DFT results

1. amorphous oxide of Ga and Zn in the atomic ratio 2:1, O atom (neighbours Ga at 1.89 Å (which has 4 O), Zn at 1.91 Å (3 O), Ga at 2.03 Å (3 O); 2.69 Å from the defect) at an O vacancy (charge 0; the missing O was bonded to 2 Ga and 1 Zn; nearest metals Ga at 1.5 Å, Ga at 1.7 Å, Zn at 2.6 Å, Zn at 3.2 Å and Ga at 3.6 Å), 1 eV broadening, energy scale calibrated to ZnO's measured peak: r2SCAN with half a core hole (remark: not checked against measurements; a learned potential made the glass) O K-edge absorption cross section at the 1st of 3 peaks 1.32 Mb, oxygen K-edge photoabsorption cross section at peak 2 of 3 0.98 Mb, O K-edge absorption cross section at the 3rd of 3 peaks 0.57 Mb
2. reduced-density amorphous InGaZnO<sub>4</sub> (ρ = 5.24 g cm⁻³), mean spectrum of 64 random O atoms, defect-free, 1 eV broadening, energy scale calibrated to ZnO's measured peak: r2SCAN with half a core hole (remark: not checked against measurements; a learned potential made the glass) O K-edge peak absorption cross section (single peak) 1.00 Mb
3. amorphous In-Ga-Zn-O (In:Ga:Zn = 1:3:2), O atom (neighbours Ga at 1.82 Å (which has 4 O), Zn at 1.94 Å (5 O), Ga at 1.97 Å (5 O)), defect-free, quenched sample 5, 1 eV broadening, energy scale calibrated to ZnO's measured peak: r2SCAN with a full core hole (remark: not checked against measurements; a learned potential made the glass) O K-edge absorption cross section at the 1st of 3 peaks 1.29 Mb, oxygen K-edge photoabsorption cross section at peak 2 of 3 0.65 Mb, O K-edge absorption cross section at the 3rd of 3 peaks 0.45 Mb
4. amorphous oxide of In and Zn in the atomic ratio 1:1, O atom (neighbours Zn at 1.87 Å (which has 3 O), Zn at 1.94 Å (4 O), Zn at 2.03 Å (4 O), Zn at 2.14 Å (4 O); 2.28 Å from the defect) at an O vacancy (charge +2; the missing O was bonded to 1 In and 2 Zn; nearest metals Zn at 2.1 Å, Zn at 2.1 Å, In at 2.5 Å, In at 3.4 Å and Zn at 3.5 Å), 1 eV broadening, energy scale calibrated to ZnO's measured peak: r2SCAN with half a core hole (remark: not checked against measurements; a learned potential made the glass) O K-edge absorption cross section at the 1st of 3 peaks 1.26 Mb, oxygen K-edge photoabsorption cross section at peak 2 of 3 0.58 Mb, O K-edge absorption cross section at the 3rd of 3 peaks 0.55 Mb
5. amorphous Ga-Zn oxide (Ga:Zn = 1:5), O atom (neighbours Zn at 1.94 Å (which has 4 O), Zn at 1.97 Å (5 O), Zn at 1.99 Å (4 O), Zn at 2.06 Å (4 O)), defect-free, quenched sample 6, 1 eV broadening, energy scale calibrated to ZnO's measured peak: r2SCAN with half a core hole (remark: not checked against measurements; a learned potential made the glass) O K-edge absorption cross section at the 1st of 4 peaks 1.30 Mb, oxygen K-edge photoabsorption cross section at peak 2 of 4 1.09 Mb, O K-edge absorption cross section at the 3rd of 4 peaks 0.68 Mb, O K-edge absorption cross section at the 4th of 4 peaks 0.48 Mb
6. amorphous oxide of Ga and Zn in the atomic ratio 1:2, O atom (neighbours Ga at 1.86 Å (which has 4 O), Ga at 1.91 Å (5 O), Zn at 1.94 Å (4 O)), defect-free, quenched sample 6, 1 eV broadening, energy scale calibrated to ZnO's measured peak: r2SCAN with half a core hole (remark: not checked against measurements; a learned potential made the glass) O K-edge absorption cross section at the 1st of 2 peaks 1.06 Mb, oxygen K-edge photoabsorption cross section at peak 2 of 2 1.23 Mb
7. amorphous In-Ga-Zn-O (In:Ga:Zn = 1:4:1), O atom (of a hydroxyl; neighbours Ga at 1.97 Å (which has 5 O), In at 2.15 Å (6 O), Zn at 2.21 Å (5 O); H at 0.997 Å; 1.0 Å from the defect) at interstitial H (charge +1; as a hydroxyl; nearest metals Zn at 2.5 Å, Ga at 2.6 Å, In at 2.6 Å, Ga at 2.8 Å and Ga at 2.8 Å), 1 eV broadening, energy scale calibrated to ZnO's measured peak: r2SCAN with half a core hole (remark: not checked against measurements; a learned potential made the glass; includes a lasting rearrangement of the glass) O K-edge absorption cross section at the 1st of 2 peaks 0.46 Mb, oxygen K-edge photoabsorption cross section at peak 2 of 2 1.67 Mb
8. amorphous oxide of In and Zn in the atomic ratio 5:1, O atom (neighbours Zn at 1.95 Å (which has 4 O), In at 2.16 Å (5 O), In at 2.17 Å (6 O), In at 2.47 Å (5 O)), defect-free, quenched sample 5, 1 eV broadening, energy scale calibrated to ZnO's measured peak: r2SCAN with a full core hole (remark: not checked against measurements; a learned potential made the glass) O K-edge absorption cross section at the 1st of 3 peaks 1.43 Mb, oxygen K-edge photoabsorption cross section at peak 2 of 3 0.70 Mb, O K-edge absorption cross section at the 3rd of 3 peaks 0.46 Mb
9. amorphous In-Ga-Zn-O (In:Ga:Zn = 2:3:1), O atom (neighbours Ga at 1.89 Å (which has 5 O), In at 2.12 Å (5 O), In at 2.34 Å (6 O), In at 2.42 Å (4 O); 2.52 Å from the defect) at an O vacancy (charge 0; the missing O was bonded to 2 In, 1 Ga and 1 Zn; nearest metals In at 1.9 Å, Ga at 2.2 Å, Zn at 2.4 Å, In at 2.8 Å and Ga at 3.5 Å), 1 eV broadening, energy scale calibrated to ZnO's measured peak: r2SCAN with a full core hole (remark: not checked against measurements; a learned potential made the glass) O K-edge absorption cross section at the 1st of 4 peaks 1.01 Mb, oxygen K-edge photoabsorption cross section at peak 2 of 4 0.95 Mb, O K-edge absorption cross section at the 3rd of 4 peaks 0.59 Mb, O K-edge absorption cross section at the 4th of 4 peaks 0.42 Mb
10. amorphous oxide of In and Ga in the atomic ratio 1:2, O atom (neighbours Ga at 1.83 Å (which has 4 O), Ga at 2.04 Å (5 O), Ga at 2.06 Å (5 O), Ga at 2.10 Å (5 O)), defect-free, quenched sample 8, 1 eV broadening, energy scale calibrated to ZnO's measured peak: LAK with a full core hole on r2SCAN geometries (remark: not checked against measurements; a learned potential made the glass) O K-edge absorption cross section at the 1st of 2 peaks 1.22 Mb, oxygen K-edge photoabsorption cross section at peak 2 of 2 0.80 Mb
11. amorphous Ga-Zn oxide (Ga:Zn = 1:1), O atom (neighbours Ga at 1.91 Å (which has 5 O), Zn at 2.01 Å (5 O), Zn at 2.06 Å (4 O), Zn at 2.07 Å (4 O); 2.72 Å from the defect) at an O vacancy (charge 0; the missing O was bonded to 2 Ga and 1 Zn; nearest metals Ga at 1.5 Å, Ga at 1.6 Å, Zn at 2.3 Å, Zn at 3.3 Å and Ga at 3.6 Å), 1 eV broadening, energy scale calibrated to ZnO's measured peak: LAK with a full core hole on r2SCAN geometries (remark: not checked against measurements; a learned potential made the glass) O K-edge absorption cross section at the 1st of 2 peaks 1.23 Mb, oxygen K-edge photoabsorption cross section at peak 2 of 2 0.73 Mb
12. amorphous oxide of Ga and Zn in the atomic ratio 5:1, O atom (neighbours Ga at 1.85 Å (which has 4 O), Ga at 1.89 Å (5 O), Ga at 2.06 Å (6 O)), defect-free, quenched sample 6, 1 eV broadening, energy scale calibrated to ZnO's measured peak: LAK with a full core hole on r2SCAN geometries (remark: not checked against measurements; a learned potential made the glass) O K-edge absorption cross section at the 1st of 4 peaks 1.14 Mb, oxygen K-edge photoabsorption cross section at peak 2 of 4 0.85 Mb, O K-edge absorption cross section at the 3rd of 4 peaks 0.54 Mb, O K-edge absorption cross section at the 4th of 4 peaks 0.54 Mb
13. amorphous In-Ga-Zn-O (In:Ga:Zn = 1:2:1), O atom (neighbours Ga at 1.83 Å (which has 5 O), Ga at 1.92 Å (5 O), In at 2.27 Å (6 O), In at 2.50 Å (6 O)), defect-free, quenched sample 7, 1 eV broadening, energy scale calibrated to ZnO's measured peak: r2SCAN with a full core hole (remark: not checked against measurements; a learned potential made the glass) O K-edge absorption cross section at the 1st of 4 peaks 1.20 Mb, oxygen K-edge photoabsorption cross section at peak 2 of 4 0.69 Mb, O K-edge absorption cross section at the 3rd of 4 peaks 0.81 Mb, O K-edge absorption cross section at the 4th of 4 peaks 0.70 Mb
14. amorphous In-Zn oxide (In:Zn = 2:1), O atom (neighbours In at 2.09 Å (which has 6 O), In at 2.12 Å (6 O), In at 2.12 Å (6 O)), defect-free, quenched sample 7, 1 eV broadening, energy scale calibrated to ZnO's measured peak: r2SCAN with half a core hole (remark: not checked against measurements; a learned potential made the glass) O K-edge absorption cross section at the 1st of 2 peaks 1.24 Mb, oxygen K-edge photoabsorption cross section at peak 2 of 2 1.08 Mb